Simulation summary

| Crystal | Space group | System | Theory | Remark | Result |
|---|---|---|---|---|---|
| TiPd2Zn | I4/mmm | - | GGA-PBEsol | doubtful: the average over energy may be far from the value at the Fermi level itself, and can even change the other way | electronic density of states near the Fermi level (within about 0.4 eV) 0.719 states/eV per atom |
| Sc4SbTe4 | C2/m | neutral Te vacancy (5-fold site), 27-atom cell | r2SCAN+rVV10 | - | electronic density of states near the Fermi level (within about 0.4 eV) 0.451 states/eV per atom |
| SrCa2MgAu4 | R-3m | substitutional indium on the magnesium site (In_Mg), 1 of 4 replaced | r²SCAN | - | electronic density of states near the Fermi level (within about 0.4 eV) 0.487 states/eV per atom |
| L12 VCo3 | - | substitutional hafnium on the vanadium site (Hf_V), 1 of 8 replaced | r²SCAN | - | electronic density of states near the Fermi level (within about 0.4 eV) 0.841 states/eV per atom |
| hexagonal ZrO | - | substitutional lanthanum on the zirconium site (La_Zr) (6-fold site), 1 of 18 replaced | HISS | - | electronic density of states near the Fermi level (within about 0.4 eV) 0.142 states/eV per atom |
| paramontroseite VO2 | Pnma | Pb substituting for V, 1 in 8 | HSE06 | - | electronic density of states near the Fermi level (within about 0.4 eV) 0.003 states/eV per atom; total spin magnetic moment of the cell 5 Bohr magnetons; maximum local spin moment 0.842 Bohr magnetons |
| UMn4P2 | P42/mnm | - | LDA | - | electronic density of states near the Fermi level (within about 0.4 eV) 1.533 states/eV per atom |
| RuIrCuAl | P4mm | substitutional palladium on the copper site (Pd_Cu), 1 of 8 replaced | r²SCAN | - | electronic density of states near the Fermi level (within about 0.4 eV) 0.672 states/eV per atom |
| SrGa6 | P4/mmm | - | rSCAN | - | electronic density of states near the Fermi level (within about 0.4 eV) 0.275 states/eV per atom |
| Al4NAs3 | C2 | neutral As vacancy (site 2 of 2), 48-atom cell | LDA | - | electronic density of states near the Fermi level (within about 0.4 eV) 0.164 states/eV per atom |
| Ti3Ru2NiGa2Al | Amm2 | - | r²SCAN | - | electronic density of states near the Fermi level (within about 0.4 eV) 0.612 states/eV per atom |
| CrNi3Mo4B4 | Aem2 | - | GGA-PBEsol | - | electronic density of states near the Fermi level (within about 0.4 eV) 0.685 states/eV per atom; energy relative to the composition-weighted average of CrMoB and NiMoB in their P4/nbm forms 11.24 meV atom⁻¹ |
| ordered Hf0.5Ti4.5Ge3 | P312 | substitutional aluminum on the germanium site (Al_Ge), 1 of 12 replaced | r2SCAN+SOC | - | electronic density of states near the Fermi level (within about 0.4 eV) 0.670 states/eV per atom |
| Pu2ZnPd3 | R-3m | - | HSE06 | - | electronic density of states near the Fermi level (within about 0.4 eV) 0.416 states/eV per atom; near-E_F spin polarization 43.51 %; maximum local spin moment 5.187 Bohr magnetons |
| HfRu3C | Pm-3m | substitutional zirconium on the hafnium site (Zr_Hf), 1 of 8 replaced | r2SCAN+SOC | - | electronic density of states near the Fermi level (within about 0.4 eV) 0.302 states/eV per atom |
| MgY2Sc | P4mm | neutral Mg-on-Sc antisite, 32-atom cell | OFR2 | - | electronic density of states near the Fermi level (within about 0.4 eV) 1.393 states/eV per atom |
| Sc2MoCr | P4mm | - | r2SCAN+rVV10 | - | electronic density of states near the Fermi level (within about 0.4 eV) 0.899 states/eV per atom |
| NbW3Se4Te4 | P3m1 | substitutional bismuth on the tungsten site (Bi_W) (site 2 of 3), 1 of 9 replaced | r2SCAN+rVV10 | - | electronic density of states near the Fermi level (within about 0.4 eV) 0.358 states/eV per atom |
| Ta4Ga2N | Pbam | neutral tantalum-site vacancy (V_Ta) (15-fold site), supercell size: 28 atoms | r2SCAN+SOC | - | electronic density of states near the Fermi level (within about 0.4 eV) 0.391 states/eV per atom |
| GdAl2Si2 | P-3m1 | - | r²SCAN | - | electronic density of states near the Fermi level (within about 0.4 eV) 0.310 states/eV per atom; near-E_F spin polarization 1.47 %; maximum local spin moment 6.847 Bohr magnetons |
| RhPt8Pd2 | C2/m | - | r2SCAN+D3(BJ)-ATM | - | electronic density of states near the Fermi level (within about 0.4 eV) 1.497 states/eV per atom |
| Cr12Pd3Rh | Fm-3 | - | revTPSS | - | electronic density of states near the Fermi level (within about 0.4 eV) 1.306 states/eV per atom |
| MgPt6Bi | P4/mmm | neutral bismuth-site vacancy (V_Bi), supercell size: 32 atoms | r2SCAN+SOC | - | electronic density of states near the Fermi level (within about 0.4 eV) 0.684 states/eV per atom |
| HfNb3WC5 | R3m | substitutional vanadium on the hafnium site, 1 of 4 replaced | rev-vdW-DF2 | doubtful: the cells may differ in a second way, such as a distortion that only some of them made, so their differences needn't come from the stated change | electronic density of states near the Fermi level (within about 0.4 eV) 0.366 states/eV per atom |